First-principles data

anti-K2NiF4-type Ba4As2O
functional: AFQMC on cohesion (with the RPA's size correction)
cohesive energy by AFQMC: 4.01 eV per atom
share of the cohesive energy that comes from correlation: 41 %

half-Heusler LiZnAs (space group F-43m, #216)
functional: AFQMC on cohesion (with the RPA's size correction)
cohesive energy by AFQMC: 2.60 eV per atom
share of the cohesive energy that comes from correlation: 47 %

zinc beryllium nitride (ZnBe5N4) (space group P3m1, #156)
functional: AFQMC on cohesion (with the RPA's size correction)
cohesive energy by AFQMC: 4.82 eV per atom
share of the cohesive energy that comes from correlation: 34 %

CsRb2P (space group Fm-3m)
functional: AFQMC on cohesion (with the RPA's size correction)
cohesive energy by AFQMC: 1.72 eV per atom
share of the cohesive energy that comes from correlation: 73 %